{"formula": "Ge1 Nb1 V2", "sg": "Ama2", "xc": "PBEsol", "Debye characteristic temperature from elastic data [K]": 380.1}